Compound, Space group, Case, Functional, Remark, Result
MgF2 in its bulk form, P42/mnm, etch reaction MgF2(s) + 2 Hacnac(g) → Mg(acnac)2(g) + 2 HF(g) (acnac = 4-iminopent-2-en-2-olate), ωB97M-V//r²SCAN+rVV10, only r2SCAN+rVV10 has a lab check's verdict, ΔE_overall per atom removed 3.22 eV
wurtzite AlN(0001) capacitor with Ru(0001) electrodes under short-circuit boundary conditions, -, "8 cation planes thick, hcp Ru strained to fit the film, abrupt single-domain model, with 1/3 N removed for each outermost cation at its top interface, polarized away from the top interface", HSE06 band edges on the r²SCAN+rVV10 line-up, this method missed its lab check, Φn (P pointing away from the interface) 2.48 eV; EC − EF at the interface that the polarisation points towards 3.27 eV; p-type SBH (polarization away from the interface) 3.21 eV; hole injection barrier at the electrode to which the polarization points 2.42 eV